First-principles data

According to G0W0@r2SCAN (with r2SCAN's spin-orbit coupling added), As16S17 [P2] has a calculated G0W0+SOC direct band gap of 3.04 eV and a calculated Eg,dir − Eg (G0W0+SOC) of 0.15 eV. According to G0W0@r2SCAN (with r2SCAN's spin-orbit coupling added), ZrSnO4 [P2/c] has a calculated G0W0+SOC direct band gap of 5.88 eV and a calculated Eg,dir − Eg (G0W0+SOC) of 0.11 eV.